Relaxed structures from a DFT study of B on Si's site at the C core of the 30° Shockley partial in SiC (F-43m)

They can include metastable forms and reference structures, such as a clean host or a free molecule. Learned potentials proposed many of the starting structures, and made any amorphous part.

The defect in the dipole's cell (BC288Si287, charge -1), relaxed in r2SCAN:
576
Lattice="16.4965 -15.1155 0.7512 15.6266 15.1155 -0.6638 0 0 12.3218" pbc="T T T"
C 9.609 7.227 -0.273
Si 20.341 5.351 -0.167
C 20.323 7.227 -0.171
Si 11.405 7.852 -0.189
Si 22.092 7.869 -0.229
C 11.426 9.747 -0.168
C 16.852 2.197 -0.055
Si 13.267 2.822 -0.093
Si 18.616 2.832 -0.08
C 13.222 4.709 -0.143
C 18.572 4.714 -0.124
Si 15.003 5.337 -0.122
C 14.989 7.224 -0.132
Si 16.771 7.853 -0.128
C 16.777 9.738 -0.103
Si 13.224 10.37 -0.107
Si 18.559 10.367 -0.125
C 18.587 12.249 -0.074
Si 11.653 0.294 0.034
C 13.272 12.262 -0.037
Si 15.075 12.898 -0.018
C 9.964 -0.366 0.104
Si 9.933 -2.258 0.205
Si 20.631 -2.188 0.178
C 22.52 -5.334 0.317
Si 8.237 -4.775 0.347
C 8.206 -2.958 0.271
C 24.322 -2.76 0.333
Si 24.316 -4.682 0.387
C 6.462 -5.392 0.456
Si 4.745 -2.24 0.528
Si 26.152 -2.173 0.653
C 4.737 -0.341 0.657
Si 3.057 0.313 0.741
C 31.685 -0.321 0.844
Si 29.932 0.317 0.897
C 3.239 2.208 0.913
C 26.304 -0.285 0.955
Si 5.066 2.806 0.971
Si 26.523 2.898 1.137
C 5.1 4.707 1.056
C 7.361 -0.513 1.244
C 26.544 4.768 1.169
Si 6.905 5.313 1.188
Si 8.709 7.87 1.24
C 8.785 2.142 1.317
C 24.751 2.349 1.257
C 10.525 4.7 1.328
Si 22.994 5.394 1.287
C 22.982 7.258 1.295
Si 10.562 2.804 1.383
Si 21.271 2.848 1.401
C 15.903 4.71 1.426
C 21.235 4.729 1.365
Si 12.313 5.332 1.38
Si 17.677 5.34 1.416
C 12.305 7.225 1.365
C 17.658 7.223 1.408
Si 14.095 7.851 1.405
Si 19.435 7.853 1.379
C 14.109 9.742 1.432
C 19.432 9.73 1.401
Si 15.899 10.37 1.447
C 23.088 -0.309 1.49
Si 19.598 0.321 1.55
C 14.178 2.194 1.471
C 19.515 2.205 1.465
Si 15.948 2.824 1.472
C 15.941 12.26 1.509
Si 17.735 12.894 1.493
C 12.517 -0.325 1.614
C 17.843 -0.318 1.582
Si 8.987 0.258 1.555
Si 14.271 0.307 1.58
Si 24.728 0.53 1.592
C 14.402 -12.902 1.692
Si 16.187 -12.273 1.671
C 16.231 -10.382 1.73
Si 18.019 -9.756 1.742
Si 16.216 -4.719 1.737
C 16.17 -2.834 1.686
Si 12.588 -2.211 1.696
Si 17.938 -2.203 1.683
Si 12.689 -9.734 1.779
C 12.689 -7.855 1.796
C 18.031 -7.864 1.764
Si 14.462 -7.23 1.764
Si 19.82 -7.24 1.799
C 14.444 -5.346 1.751
C 19.811 -5.347 1.78
Si 10.876 -4.727 1.81
Si 21.598 -4.713 1.828
C 10.832 -2.85 1.765
C 21.556 -2.823 1.763
Si 7.358 -2.31 1.804
Si 23.334 -2.158 1.784
C 23.416 -7.888 1.918
Si 9.129 -7.232 1.891
C 9.114 -5.362 1.898
C 25.221 -5.331 1.964
Si 5.579 -4.76 2.007
C 5.589 -2.894 2.042
Si 27.028 -4.727 2.112
Si 5.805 0.26 2.104
C 27.068 -2.833 2.188
Si 28.888 -2.216 2.263
C 2.193 -0.326 2.277
Si 0.448 0.314 2.327
C 29.032 -0.321 2.415
Si 27.299 0.325 2.504
C 5.992 2.148 2.506
C 27.378 2.227 2.646
Si 25.658 5.393 2.73
Si 7.817 2.738 2.779
Si 23.89 2.951 2.825
C 7.814 4.662 2.766
C 23.876 4.802 2.815
Si 9.607 5.317 2.84
C 9.609 7.228 2.808
C 22.163 2.225 2.941
C 13.219 4.706 2.938
Si 20.343 5.352 2.913
C 14.988 7.223 2.949
C 20.324 7.23 2.909
Si 11.405 7.854 2.891
Si 22.095 7.872 2.852
C 11.423 9.751 2.913
Si 22.223 0.333 3.041
C 11.481 2.183 2.966
C 16.855 2.197 3.024
Si 13.263 2.817 2.99
Si 18.617 2.832 2.999
C 18.574 4.715 2.956
Si 15.002 5.335 2.959
Si 16.771 7.853 2.953
C 16.78 9.74 2.978
Si 13.22 10.372 2.975
Si 18.563 10.368 2.958
C 13.264 12.264 3.047
C 18.604 12.259 3.01
C 15.187 -0.321 3.125
C 20.485 -0.31 3.118
Si 11.575 0.299 3.129
Si 16.94 0.311 3.108
Si 15.065 12.897 3.064
C 17.061 -12.904 3.201
Si 18.86 -12.278 3.211
C 13.501 -2.839 3.239
C 18.852 -2.832 3.248
Si 15.262 -2.206 3.212
C 9.785 -0.343 3.21
Si 13.53 -12.264 3.252
C 13.566 -10.374 3.303
C 18.906 -10.385 3.283
Si 20.704 -9.768 3.337
Si 15.346 -9.748 3.28
C 15.353 -7.86 3.301
Si 11.798 -7.23 3.348
Si 17.134 -7.235 3.301
C 11.78 -5.354 3.337
C 17.119 -5.347 3.287
Si 13.545 -4.721 3.291
Si 18.9 -4.72 3.303
Si 9.932 -2.22 3.306
Si 20.627 -2.194 3.263
C 10.027 -7.858 3.407
C 20.722 -7.867 3.354
Si 22.517 -7.241 3.43
C 22.522 -5.33 3.397
Si 8.215 -4.727 3.45
C 8.172 -2.817 3.444
C 24.332 -2.75 3.41
C 6.454 -5.373 3.536
Si 24.319 -4.678 3.466
Si 4.775 -2.244 3.622
Si 26.182 -2.185 3.731
C 4.949 -0.35 3.714
Si 3.153 0.3 3.805
C 31.657 -0.322 3.93
C 26.421 -0.317 4.047
Si 29.91 0.318 3.987
Si 24.775 0.529 3.957
C 3.262 2.197 3.987
Si 5.077 2.804 4.046
C 5.105 4.707 4.13
Si 26.537 2.906 4.222
C 24.781 2.343 4.342
C 26.549 4.775 4.25
Si 6.907 5.315 4.265
Si 8.709 7.872 4.32
C 8.751 2.126 4.416
C 10.518 4.692 4.411
C 21.233 4.73 4.446
Si 22.992 5.395 4.374
C 12.303 7.222 4.445
C 22.981 7.259 4.376
C 14.182 2.195 4.549
C 19.511 2.205 4.545
Si 10.55 2.793 4.471
Si 21.267 2.849 4.484
C 15.904 4.71 4.507
Si 12.31 5.328 4.462
Si 17.678 5.34 4.496
C 17.658 7.222 4.489
Si 14.094 7.85 4.485
Si 19.434 7.851 4.461
C 14.109 9.741 4.512
C 19.429 9.728 4.485
Si 15.898 10.369 4.527
C 23.197 -0.272 4.596
Si 14.278 0.308 4.642
Si 19.587 0.32 4.64
Si 15.951 2.825 4.552
C 15.94 12.259 4.585
Si 17.73 12.895 4.571
C 12.529 -0.327 4.664
C 17.835 -0.318 4.667
C 14.395 -12.901 4.774
Si 16.182 -12.271 4.752
C 16.229 -10.38 4.811
Si 18.017 -9.753 4.822
C 18.032 -7.861 4.845
Si 14.462 -7.228 4.846
C 14.442 -5.345 4.834
Si 16.215 -4.719 4.819
C 10.85 -2.855 4.833
C 16.166 -2.834 4.769
C 21.573 -2.809 4.843
Si 12.601 -2.213 4.771
Si 17.935 -2.203 4.765
Si 8.925 0.257 4.82
Si 12.692 -9.73 4.861
C 12.689 -7.852 4.879
Si 19.821 -7.237 4.88
C 19.815 -5.342 4.861
Si 10.883 -4.734 4.882
Si 21.604 -4.705 4.909
Si 23.363 -2.14 4.872
C 23.417 -7.887 4.997
Si 9.133 -7.242 4.959
C 9.121 -5.378 4.955
C 25.22 -5.33 5.045
Si 5.576 -4.766 5.104
Si 7.338 -2.298 5.108
Si 27.026 -4.727 5.197
C 5.577 -2.901 5.154
C 27.064 -2.834 5.282
C 2.204 -0.323 5.322
Si 28.883 -2.209 5.352
Si 0.454 0.314 5.383
Si 5.722 0.287 5.367
C 29.007 -0.314 5.519
Si 27.252 0.338 5.604
C 5.957 2.177 5.603
C 7.34 -0.49 5.686
C 27.378 2.232 5.731
C 7.808 4.672 5.848
Si 25.654 5.395 5.813
Si 7.798 2.755 5.872
Si 23.895 2.91 5.894
C 23.879 4.78 5.891
Si 9.605 5.32 5.922
C 9.609 7.229 5.888
Si 22.093 7.865 5.935
C 11.499 2.185 6.044
C 22.16 2.227 6.016
C 13.223 4.71 6.018
C 18.572 4.714 6.037
Si 15.004 5.337 6.039
Si 20.341 5.35 5.995
C 14.988 7.224 6.029
C 20.322 7.226 5.99
Si 11.406 7.853 5.972
Si 16.77 7.852 6.034
C 11.426 9.748 5.993
Si 18.555 10.364 6.042
Si 22.257 0.345 6.103
C 16.853 2.197 6.106
Si 13.27 2.824 6.069
Si 18.616 2.831 6.081
C 16.775 9.737 6.059
Si 13.224 10.371 6.055
C 18.575 12.248 6.093
C 13.273 12.262 6.126
Si 15.077 12.898 6.146
C 15.172 -0.319 6.209
C 20.502 -0.304 6.182
Si 11.664 0.298 6.2
Si 16.932 0.311 6.191
C 17.064 -12.904 6.275
Si 13.529 -12.264 6.336
Si 18.863 -12.278 6.287
C 13.495 -2.835 6.326
C 18.855 -2.831 6.326
Si 15.258 -2.205 6.296
Si 20.631 -2.188 6.339
C 9.973 -0.363 6.273
C 13.567 -10.375 6.384
C 18.907 -10.385 6.358
Si 20.705 -9.77 6.415
Si 15.346 -9.748 6.362
C 15.354 -7.86 6.381
C 20.722 -7.87 6.433
Si 11.794 -7.226 6.431
Si 17.135 -7.234 6.382
C 11.773 -5.348 6.422
C 17.12 -5.346 6.367
Si 13.541 -4.718 6.374
Si 18.901 -4.719 6.383
Si 9.982 -2.254 6.394
C 10.02 -7.848 6.493
Si 22.517 -7.243 6.51
C 22.52 -5.333 6.478
Si 8.252 -4.807 6.536
Si 24.316 -4.682 6.548
C 8.27 -2.989 6.536
C 24.323 -2.76 6.494
C 6.463 -5.39 6.617
Si 4.716 -2.235 6.717
Si 26.152 -2.173 6.814
C 4.737 -0.337 6.819
Si 3.052 0.316 6.906
C 31.686 -0.321 7.006
C 26.305 -0.285 7.115
Si 29.932 0.318 7.058
C 3.237 2.21 7.074
Si 5.061 2.816 7.136
C 5.099 4.712 7.219
Si 26.523 2.898 7.297
C 26.544 4.768 7.33
C 7.368 -0.503 7.424
C 24.752 2.349 7.418
Si 6.905 5.316 7.351
Si 22.994 5.394 7.449
Si 8.709 7.871 7.402
C 8.785 2.145 7.477
Si 10.563 2.806 7.545
C 10.526 4.701 7.489
C 21.235 4.73 7.526
Si 12.314 5.333 7.542
C 12.306 7.225 7.526
C 22.982 7.259 7.458
Si 19.436 7.855 7.542
C 14.179 2.195 7.633
C 19.515 2.205 7.626
Si 15.949 2.825 7.634
Si 21.271 2.848 7.562
C 15.904 4.711 7.588
Si 17.678 5.341 7.578
C 17.66 7.224 7.569
Si 14.095 7.852 7.567
C 14.11 9.743 7.594
C 19.434 9.733 7.562
Si 15.9 10.371 7.611
C 17.843 -0.318 7.743
C 23.088 -0.309 7.651
Si 9 0.264 7.733
Si 14.275 0.308 7.742
Si 19.598 0.321 7.711
C 15.945 12.261 7.674
Si 17.741 12.894 7.668
Si 16.187 -12.273 7.833
C 16.17 -2.834 7.847
Si 17.939 -2.203 7.843
C 12.523 -0.325 7.778
Si 24.728 0.53 7.753
C 14.402 -12.902 7.853
C 16.231 -10.381 7.891
Si 18.019 -9.756 7.903
Si 12.689 -9.734 7.94
C 18.032 -7.864 7.925
Si 14.462 -7.23 7.925
C 14.444 -5.346 7.912
C 19.811 -5.347 7.941
Si 16.216 -4.719 7.898
C 10.845 -2.851 7.948
C 21.556 -2.823 7.924
Si 12.596 -2.211 7.869
Si 23.334 -2.158 7.945
C 12.689 -7.855 7.957
Si 19.82 -7.24 7.961
Si 10.878 -4.729 7.979
Si 21.598 -4.713 7.989
C 23.416 -7.886 8.08
Si 9.131 -7.233 8.063
C 9.118 -5.369 8.08
C 25.221 -5.331 8.125
Si 7.369 -2.302 8.055
Si 5.583 -4.757 8.178
C 5.595 -2.89 8.203
Si 27.028 -4.727 8.273
C 27.068 -2.833 8.349
Si 5.801 0.268 8.278
Si 28.888 -2.216 8.424
C 2.192 -0.325 8.44
Si 0.448 0.314 8.489
C 29.032 -0.321 8.576
Si 27.299 0.325 8.665
C 5.989 2.152 8.664
C 27.379 2.226 8.806
Si 7.816 2.736 8.944
C 7.814 4.661 8.927
Si 25.659 5.392 8.893
Si 23.89 2.951 8.986
C 23.876 4.802 8.977
Si 9.606 5.316 9.002
C 9.609 7.227 8.969
Si 22.097 7.881 9.016
C 11.481 2.181 9.127
C 22.163 2.225 9.102
C 13.22 4.706 9.099
C 18.575 4.717 9.117
Si 15.003 5.336 9.12
Si 20.344 5.355 9.075
C 14.99 7.225 9.11
C 20.326 7.233 9.07
Si 11.405 7.853 9.053
Si 16.774 7.856 9.115
C 16.785 9.743 9.139
C 11.423 9.751 9.074
Si 13.221 10.372 9.136
Si 18.573 10.375 9.124
Si 22.223 0.333 9.202
C 16.856 2.198 9.185
Si 13.261 2.817 9.152
Si 18.618 2.833 9.161
C 13.264 12.264 9.208
C 18.63 12.263 9.179
Si 15.066 12.897 9.227
C 15.19 -0.32 9.287
C 20.485 -0.31 9.279
Si 11.575 0.295 9.292
Si 16.942 0.312 9.269
C 17.061 -12.904 9.362
Si 13.53 -12.264 9.413
Si 18.86 -12.278 9.375
C 18.906 -10.385 9.444
Si 15.346 -9.748 9.441
C 17.119 -5.347 9.447
C 13.508 -2.84 9.405
C 18.853 -2.832 9.409
Si 15.265 -2.206 9.376
Si 20.627 -2.194 9.424
C 9.792 -0.347 9.37
C 13.567 -10.375 9.464
Si 20.704 -9.769 9.501
C 15.354 -7.86 9.462
C 20.722 -7.868 9.516
Si 11.799 -7.231 9.51
Si 17.134 -7.235 9.462
C 11.784 -5.356 9.502
Si 13.546 -4.721 9.454
Si 18.9 -4.72 9.464
Si 9.9 -2.227 9.492
C 10.03 -7.863 9.572
Si 22.517 -7.241 9.592
C 22.522 -5.33 9.558
Si 8.206 -4.684 9.636
Si 24.319 -4.678 9.627
C 24.332 -2.75 9.571
C 6.457 -5.369 9.7
C 8.139 -2.787 9.699
Si 4.828 -2.243 9.818
Si 26.182 -2.185 9.892
C 4.946 -0.346 9.871
Si 3.157 0.297 9.969
C 31.657 -0.322 10.092
Si 29.91 0.318 10.149
Si 24.775 0.529 10.117
C 3.263 2.196 10.149
C 26.421 -0.317 10.208
Si 5.08 2.794 10.213
C 5.106 4.701 10.294
Si 26.537 2.905 10.383
C 26.55 4.773 10.412
Si 6.907 5.312 10.428
C 24.781 2.343 10.503
Si 22.992 5.397 10.535
C 22.982 7.259 10.537
Si 8.709 7.87 10.481
C 8.742 2.105 10.576
Si 10.541 2.78 10.632
Si 21.267 2.849 10.645
C 10.515 4.685 10.571
C 21.234 4.731 10.607
Si 12.308 5.325 10.622
C 12.303 7.22 10.605
C 17.663 7.227 10.65
Si 14.094 7.849 10.646
Si 19.441 7.863 10.622
C 19.445 9.743 10.647
C 14.182 2.195 10.71
C 19.511 2.206 10.706
Si 15.951 2.826 10.713
C 15.905 4.712 10.667
Si 17.68 5.344 10.657
C 14.11 9.74 10.672
Si 15.9 10.37 10.688
C 15.943 12.26 10.745
Si 17.74 12.894 10.73
C 12.529 -0.328 10.825
C 17.835 -0.318 10.828
C 23.197 -0.273 10.757
Si 14.277 0.307 10.804
Si 19.587 0.321 10.801
C 14.395 -12.901 10.935
Si 16.182 -12.271 10.914
C 16.169 -2.834 10.931
Si 12.596 -2.214 10.932
Si 17.936 -2.203 10.926
C 16.229 -10.38 10.972
Si 18.017 -9.753 10.984
Si 12.692 -9.731 11.022
C 12.691 -7.853 11.04
C 18.031 -7.861 11.006
Si 14.463 -7.229 11.008
Si 19.821 -7.237 11.042
C 14.444 -5.346 10.995
C 19.814 -5.342 11.022
Si 10.879 -4.732 11.043
Si 16.216 -4.719 10.98
C 10.852 -2.858 10.995
C 21.573 -2.809 11.004
Si 23.363 -2.14 11.033
Si 8.891 0.205 10.973
Si 9.132 -7.237 11.119
C 9.123 -5.38 11.116
Si 21.604 -4.705 11.07
C 23.417 -7.888 11.158
C 25.22 -5.331 11.206
Si 5.601 -4.723 11.267
C 5.696 -2.861 11.325
B 7.319 -2.299 11.344
Si 27.026 -4.728 11.358
C 27.063 -2.834 11.443
Si 28.881 -2.21 11.513
C 2.204 -0.324 11.482
Si 5.748 0.243 11.522
Si 0.456 0.314 11.544
C 29.007 -0.315 11.68
C 7.33 -0.621 11.789
Si 27.252 0.338 11.765
C 5.967 2.154 11.765
C 27.378 2.231 11.893
Si 7.798 2.745 12.03
C 7.808 4.667 12.008
Si 25.654 5.394 11.973
Si 23.895 2.91 12.055
C 23.88 4.78 12.051
Si 9.604 5.316 12.082
C 11.496 2.183 12.204
C 22.16 2.227 12.177
C 20.502 -0.304 12.343
Si 22.257 0.345 12.264
C 17.064 -12.905 12.436
Si 18.864 -12.28 12.447
C 15.172 -0.32 12.37
Si 16.932 0.311 12.351
Si 13.528 -12.265 12.497
C 13.567 -10.375 12.546
C 18.907 -10.386 12.519
Si 15.346 -9.749 12.523
C 15.355 -7.861 12.543
Si 17.135 -7.234 12.543
C 17.121 -5.346 12.528
Si 13.541 -4.719 12.534
Si 18.902 -4.719 12.544
C 13.496 -2.835 12.485
C 18.856 -2.83 12.487
Si 15.258 -2.205 12.456
Si 20.706 -9.773 12.576
C 20.722 -7.871 12.594
Si 11.794 -7.226 12.591
C 11.774 -5.349 12.582
C 10.021 -7.849 12.651
Si 22.517 -7.244 12.671
